Computed values

diamond-cubic germanium, indium at a substitutional site complexed with nitrogen at a substitutional site, at the measured lattice, charge -1, spin 1/2, about C3v symmetry, nucleus: Ge with 4 Ge at 2.44 to 2.50 Å, 2.5 Å from the atom with the most spin, mean of 6 alike
functional: HSE
remark: the cell is far too small for this state; sensitive to the k-mesh
site spin magnetisation (Voronoi-cell integration): 0.022 electrons
integrated s spin density inside the atomic PAW sphere: 0.004 electrons
p-orbital spin population in the atom's PAW sphere: 0.004 electrons
d-projected spin magnetization within the atom's PAW sphere: 0.001 electrons

amorphous HfO₂ film on amorphous SiO₂, Si atom (bonded to 4 O at 1.57 to 1.64 Å; bonded to the added O; 0.3 Å into the amorphous SiO2 from the interface) at interstitial O (charge -2; 1.1 Å into the amorphous HfO2 from the interface) in a stack
functional: PBEsol ΔSCF on HSE06 geometries
remark: atoms' shifts narrowly missed their lab check; one small model of the interface; the frozen core made Si's shifts 12% too large in test molecules
ΔE_B(Si 2p) relative to the same atom in the defect-free system: -1.39 eV
Si 2p chemical shift due to initial-state effects, relative to the same atom in the defect-free system: -1.38 eV
final-state (screening) contribution to the Si 2p binding energy shift relative to the same atom in the defect-free structure: -0.01 eV

bare Co(0001) surface, O atom (bonded to 3 Co of the surface) of the adsorbed product of the step OH* → O* + H* (earlier: OH is adsorbed alone), coverage 1.19 per nm²
functional: r²SCAN on r²SCAN+rVV10 geometries
remark: the product may have lower forms
atoms-in-molecules (AIM) charge on O in the ground state: -0.96 e
final-state Bader charge of O, including the core-hole charge: -0.71 e
local spin moment m_s(O) in the ground state: 0.20 Bohr magnetons
μ_spin(O) with the core hole: 0.10 Bohr magnetons
number of electrons gained by the adsorbate on core-hole formation from Bader analysis, which overestimates the charge transfer: 0.75

H loss from adsorbed SiH₂Cl₂ to give SiHCl₂* and H* on the Co/Si termination of CoSi(100) after preadsorption of 4.3 PF₃/nm², 1.17 nm² cell
functional: rev-vdW-DF2
remark: not checked against measurements
ΔE_rxn (species adsorbed separately): -0.10 eV

interstitial O in amorphous In-Ga-Zn oxide (In:Ga:Zn = 2:1:1), mean over sites
functional: r²SCAN + transition-state theory
remark: a learned potential made the glass; not checked against measurements; it may sooner change its charge at most sites; a lower hop is often missed
log10 of the lowest-barrier hop rate per second, charge 0, O-O bond passing to another pair of O, at 100 °C: -1.0
log10 of the lowest-barrier hop rate per second, charge 0, O-O bond passing to another pair of O, at 250 °C: 3.0
log10 of the lowest-barrier hop rate per second, charge 0, O-O bond passing to another pair of O, at 400 °C: 5.2

NbSi₂ (niobium disilicide) (space group P6₂22), vacancy-assisted iridium migration, on Si's site, paired with a vacancy of Si
functional: r²SCAN
Bader charge on Ir in the most stable configuration: -1.25 e
Ir magnetic moment in the lowest-energy configuration: 0 Bohr magnetons
ΔV_rel (ground state): 0.0 Å³
shortest Ir-Si distance in the lowest-energy state: 2.51 Å
shortest Ir-Nb distance in the lowest-energy state: 2.59 Å

α-quartz SiO2 (space group P3221), Mg on Si's site next to interstitial Li, charge 0, spin 1/2, about C1 symmetry, nucleus: Mg with 4 O at 1.83 to 1.99 Å and 1 Li at 2.60 Å, part of the defect, 1.99 Å from the atom with the most spin
functional: HSE
remark: the isotropic part lacks core polarization
principal value of A(²⁵Mg) with the lowest magnitude: 2.07 MHz
intermediate-magnitude principal value of the ²⁵Mg hyperfine tensor: 2.93 MHz
magnesium-25 hyperfine interaction along the principal axis of strongest coupling: 2.96 MHz

clean h-La₂O₃(0001) surface, O atom (in OH; bonded to H, and to 2 La of the surface; accepting an H bond from O) of reacted H2O2 (split into 2 × OH (on La)), coverage 0.83 per nm²
functional: r²SCAN ΔSCF on r²SCAN+rVV10 geometries
remark: not checked against measurements; other products may be lower
initial-state effect on the oxygen 1s binding-energy shift with respect to O bound to H and O in gas-phase H₂O₂: -3.15 eV